When monoclinic sodium lithium manganese telluride NaLiMn2Te4 [Pm] is calculated with PBEsol (remark: doubtful: it includes the strain energy of another functional's geometry), the formation energy from the elements is -0.20 eV per atom.